{"compound": "P6Rb4Se18Th2", "space_group": "P-1, No. 2", "system": "nitrogen on the selenium site (N_{Se}), lattice site 2i, frac. coords [0.11, 0.27, 0.83]", "method": "r²SCAN+rVV10 with HSE06 band edges", "number of unpaired electrons in the +1 charge state": 0.00, "number of unpaired electrons in the 0 charge state": 1, "number of unpaired electrons in the -1 charge state": 0.00}
{"compound": "Pt2RbS3", "space_group": "R-3m, No. 166", "system": "rubidium vacancy (V_{Rb})", "method": "r²SCAN with HSE06 band edges", "remark": "further charges may be stable", "number of unpaired electrons in the 0 charge state": 1, "number of unpaired electrons in the -1 charge state": 0.00}
{"compound": "Bi2O6S", "space_group": "C2/c, No. 15", "system": "nitrogen on the oxygen site (N_{O}), at (0.09, 0.36, 0.78), Wyckoff 8f", "method": "r²SCAN with HSE06 band edges", "remark": "further charges may be stable", "number of unpaired electrons in the 0 charge state": 1, "number of unpaired electrons in the -1 charge state": 0.00}
{"compound": "CuNb3O8", "space_group": "P21/c", "system": "interstitial Cu", "method": "r²SCAN with HSE06 band edges", "remark": "further charges may be stable", "number of unpaired electrons in the +1 charge state": 0.00, "number of unpaired electrons in the 0 charge state": 1}
{"compound": "2H-silver cobalt oxide", "space_group": "P63/mmc, No. 194", "system": "oxygen interstitial (O_{i})", "method": "r²SCAN with HSE06 band edges", "remark": "further charges may be stable", "number of unpaired electrons in the 0 charge state": 0.00, "number of unpaired electrons in the -1 charge state": 1}
{"compound": "lithium hexafluoroarsenate", "space_group": "R-3, No. 148", "system": "lithium interstitial (Li_{i})", "method": "r²SCAN with HSE06 band edges", "remark": "further charges may be stable", "number of unpaired electrons in the +1 charge state": 0.00, "number of unpaired electrons in the 0 charge state": 1}
{"compound": "O6ScY3", "space_group": "Ia-3, No. 206", "system": "scandium interstitial (Sc_{i})", "method": "r²SCAN with HSE06 band edges", "number of unpaired electrons in the +3 charge state": 0.00, "number of unpaired electrons in the +2 charge state": 1, "number of unpaired electrons in the +1 charge state": 0.00, "number of unpaired electrons in the -1 charge state": 4, "number of unpaired electrons in the -2 charge state": 3, "number of unpaired electrons in the -3 charge state": 2}
{"compound": "BaTa6O16", "space_group": "Amm2", "system": "O vacancy, site 2a at 0 0 0.19", "method": "r²SCAN with HSE06 band edges", "remark": "further charges may be stable; By its imaginary polar vibration the perfect crystal would distort at 0 K, and these numbers are for the undistorted form", "number of unpaired electrons in the +2 charge state": 0.00, "number of unpaired electrons in the +1 charge state": 1}
{"compound": "CuNbO3", "space_group": "P21/c, No. 14", "system": "niobium vacancy (V_{Nb})", "method": "r²SCAN with HSE06 band edges", "number of unpaired electrons in the -4 charge state": 1, "number of unpaired electrons in the -5 charge state": 0.00}
{"compound": "Y3Ga5O12", "space_group": "Ia-3d", "system": "interstitial O", "method": "r²SCAN with HSE06 band edges", "remark": "further charges may be stable", "number of unpaired electrons in the +2 charge state": 0.00, "number of unpaired electrons in the +1 charge state": 1, "number of unpaired electrons in the 0 charge state": 0.00, "number of unpaired electrons in the -2 charge state": 0.00}
{"compound": "SrLaMgTaO6", "space_group": "Pc", "system": "Al on Mg's site", "method": "r²SCAN with HSE06 band edges", "remark": "further charges may be stable", "number of unpaired electrons in the +1 charge state": 0.00, "number of unpaired electrons in the 0 charge state": 1}
{"compound": "Na6CdCl8", "space_group": "Fm-3m", "system": "Mg on Na's site", "method": "r²SCAN with HSE06 band edges", "remark": "further charges may be stable", "number of unpaired electrons in the +1 charge state": 0.00, "number of unpaired electrons in the 0 charge state": 1}
{"compound": "BaO8P2Si", "space_group": "C2/m, No. 12", "system": "oxygen interstitial (O_{i})", "method": "r²SCAN with HSE06 band edges", "remark": "further charges may be stable", "number of unpaired electrons in the +1 charge state": 1, "number of unpaired electrons in the 0 charge state": 0.00, "number of unpaired electrons in the -2 charge state": 0.00}
{"compound": "aluminum vanadate", "space_group": "C2/m, No. 12", "system": "molybdenum on the vanadium site (Mo_{V})", "method": "r²SCAN with HSE06 band edges", "remark": "further charges may be stable", "number of unpaired electrons in the +1 charge state": 0.00, "number of unpaired electrons in the 0 charge state": 1}
{"compound": "bixbyite In2O3", "space_group": "Ia-3", "system": "interstitial F", "method": "r²SCAN with HSE06 band edges", "remark": "further charges may be stable", "number of unpaired electrons in the 0 charge state": 1, "number of unpaired electrons in the -1 charge state": 0.00}
{"compound": "ordered MgBr0.5Cl1.5", "space_group": "R-3m, No. 166", "system": "antisite bromine on the chlorine sublattice (Br_{Cl})", "method": "r²SCAN+rVV10 with HSE06 band edges", "number of unpaired electrons in the +1 charge state": 1, "number of unpaired electrons in the 0 charge state": 0.00}